Calculated properties

[r2SCAN molecular dynamics] fluorinated (-111) facet of m-HfO2 carrying 18.3 F per nm², recoil ejection of HfF from the surface, kick along the outward normal to the group HfF as a whole with ligands that it shared with its neighbours, which has 3 Hf-O, 3 Hf-F and 1 F-Hf bonds to the surface and whose Hf lies 2.23 Å below the highest atom, 1.31 nm² cell at 0 K (remark: not checked against measurements; may be off, as the trajectory didn't conserve energy well; the threshold for a recoil of one of its atoms alone could be quite different): recoil ejection threshold for Hf leaving as HfF2O = 21.7 eV
[r2SCAN molecular dynamics] low-cristobalite SiO2(101) with 4.9 single silanol groups per nm², then 0.6 HF per nm² added, recoil ejection of SiF from the surface, kick along the outward normal to the group SiF as a whole, which has 3 Si-O bonds to the surface and whose Si lies 3.13 Å below the highest atom, 1.63 nm² cell at 0 K (remark: not checked against measurements; a weaker kick already tears the group apart; the threshold for a recoil of one of its atoms alone could be quite different): recoil energy at the ejection threshold = 27.5 eV, ratio of the threshold recoil energy Tth to the fixed-atom removal energy E_rem = 1.69
[r2SCAN molecular dynamics] clean Mo(100) surface after addition of 2.5 Cl/nm², recoil ejection of MoCl from the surface, kick along the outward normal to the group MoCl as a whole with ligands that it shared with its neighbours, which has 9 Mo-Mo and 1 Cl-Mo bonds to the surface and whose Mo lies 2.12 Å below the highest atom, 0.79 nm² cell at 0 K (remark: this method missed its lab check on differences between elements' cohesive energies; the threshold for a recoil of one of its atoms alone could be quite different): recoil energy at the ejection threshold = 7.78 eV, ratio of the threshold recoil energy Tth to the fixed-atom removal energy E_rem = 1.04
[r2SCAN molecular dynamics] clean Si0.5Ge0.5(100)-p(2×2) surface with buckled dimers, recoil ejection of Si from the surface, kick along the outward normal to the Si atom, which has 2 Si-Si and 1 Si-Ge bonds to the surface and lies 0.94 Å below the highest atom, 1.22 nm² cell at 0 K (remark: not checked against measurements): recoil energy at the ejection threshold = 6.83 eV, ratio of the threshold recoil energy Tth to the fixed-atom removal energy E_rem = 1.09
[r2SCAN molecular dynamics] initially bare amorphous InGaZnO4, then with 3.4 HF per nm² added, recoil ejection of F from the surface, kick along the outward normal to the F atom, which has 1 F-In bond to the surface and lies 0.90 Å below the highest atom, 1.16 nm² cell at 0 K (remark: not checked against measurements; the fragment may still share charge with the slab where its flight was stopped; a weaker kick sends it skimming sideways, and might free it in the end; a learned potential made the glass): recoil energy at the ejection threshold = 6.27 eV, ratio of the threshold recoil energy Tth to the fixed-atom removal energy E_rem = 1.19